compound, space group, system, theory, "distance from S to its nearest atom (at the core, charge 0) [Å]", "Löwdin charge of S (at the core, charge 0) [e]", distance of its best site from the core's centre (charge 0) [Å], excess Voronoi volume of its best site in the clean core (charge 0) [%]
cubic C, Fd3̄m, "S on C's site at the 90° Shockley partial, Burgers vector 1/6⟨112⟩, line along ⟨110⟩, glide plane (111), core structure: glide set, with the double-period reconstruction, one defect per 10.1 Å of line", r2SCAN, 1.74, 1.00, 1.8, 6.2